With r2SCAN+rVV10, we obtain for tetragonal ordered Sn0.5Ge0.5O2 in I41md a shear modulus of 106 GPa and a Young's modulus of 275 GPa.
Calculations on TiMoB2 in Amm2 with r2SCAN yield a shear modulus of 226 GPa and a Young's modulus of 532 GPa.
With r2SCAN, we obtain for tetragonal silver mercury indium telluride AgHg2InTe4 in I-42m a shear modulus of 14 GPa and a Young's modulus of 37 GPa.
With r2SCAN, we obtain for monoclinic Al4SiO8 in C2/m a shear modulus of 119 GPa and a Young's modulus of 300 GPa.